Calculated properties

We ran DFT-r2SCAN on a silver dopant on a nickel site (Ag(Ni)) in VNiP in P-62m (1 in every 9 substituted) and found that its lattice parameter a is 5.875 angstrom, its c is 3.563 angstrom, its average distance from the dopant site to its 12 nearest neighbors is 2.614 angstrom and its ΔV/V (per-atom volumes) is 2.862 %.
We ran DFT-r2SCAN on a silicon dopant on a gallium site (Si(Ga)) (site 1 of 2) in ordered In0.5Ga0.5As in R3 (12.5% Si substitution) and found that its lattice parameter a is 10.23 angstrom, its c is 12.46 angstrom, its average distance from the dopant site to its 4 nearest neighbors is 2.428 angstrom and its ΔV/V (per-atom volumes) is 0.066 %.
When Sc substituting for As (6-fold site) in As2Se3 in C2/m (1 in 12) is calculated with r²SCAN+D3(BJ), the lattice parameter a is 13.64 angstrom, the b is 3.742 angstrom, the c is 9.515 angstrom, the average distance from the dopant site to its 6 nearest neighbors is 2.696 angstrom and the ΔV/V (per-atom volumes) is 0.337 %.
We ran DFT-r2SCAN on an indium dopant on a magnesium site (In(Mg)) in MgLaSn in P6_3/mmc (1 in every 12 substituted) and found that its lattice parameter a is 4.981 angstrom, its c is 7.794 angstrom, its average distance from the dopant site to its 3 nearest neighbors is 2.952 angstrom and its ΔV/V (per-atom volumes) is 0.146 %.
We ran DFT-r2SCAN on YAg4Al8 in C2/m and found that its lattice parameter a is 10.60 angstrom, its b is 9.089 angstrom and its c is 5.454 angstrom.
We ran DFT-r2SCAN on PtNi3Si2 in P4mm and found that its lattice parameter a is 3.483 angstrom and its c is 5.938 angstrom.
When a niobium dopant on a tantalum site (Nb(Ta)) in Ca2Ta2O7 in C2/m (1 in every 6 substituted) is calculated with DFT-HSE06, the lattice parameter a is 6.690 angstrom, the b is 9.742 angstrom, the c is 5.527 angstrom, the average distance from the dopant site to its 4 nearest neighbors is 1.867 angstrom and the ΔV/V (per-atom volumes) is -0.102 %.
We ran r²SCAN+rVV10 on a lithium dopant on a tellurium site (Li(Te)) (3-fold site) in rhombohedral As2Te3 (1 in every 21 substituted) and found that its lattice parameter a is 4.048 angstrom, its c is 29.55 angstrom, its average distance from the dopant site to its 3 nearest neighbors is 2.947 angstrom and its ΔV/V (per-atom volumes) is -1.099 %.
When a zinc dopant on a magnesium site (Zn(Mg)) in Mg2MnRh3 in P4/mmm (1 in every 8 substituted) is calculated with DFT-r2SCAN, the lattice parameter a is 3.054 angstrom, the c is 9.204 angstrom, the average distance from the dopant site to its 14 nearest neighbors is 2.813 angstrom and the ΔV/V (per-atom volumes) is -0.976 %.
When a tungsten dopant on a tin site (W(Sn)) in orthorhombic Pd2Sn (1 in every 8 substituted) is calculated with DFT-r2SCAN, the lattice parameter a is 5.618 angstrom, the b is 4.335 angstrom, the c is 8.201 angstrom, the average distance from the dopant site to its 10 nearest neighbors is 2.704 angstrom and the ΔV/V (per-atom volumes) is -0.963 %.
When a germanium dopant on a phosphorus site (Ge(P)) in CaCuP in P6_3/mmc (25% Ge substitution) is calculated with DFT-r2SCAN, the lattice parameter a is 4.028 angstrom, the c is 8.101 angstrom, the average distance from the dopant site to its 3 nearest neighbors is 2.325 angstrom and the ΔV/V (per-atom volumes) is 3.230 %.
When a gadolinium dopant on an yttrium site (Gd(Y)) in Y2ScGa2 in P4/mbm (1 in every 12 substituted) is calculated with DFT-PBEsol, the lattice parameter a is 7.393 angstrom, the c is 4.219 angstrom, the average distance from the dopant site to its 6 nearest neighbors is 3.054 angstrom and the ΔV/V (per-atom volumes) is 0.151 %.